Calculated properties

We ran SevenNet-0 (machine-learned potential) on the (311) cubic Ga1 Pu3 surface (Pm-3m, #221) (4.0 Å film) (remark: not the ground state) and found that its E_surf is 0.60 J m⁻².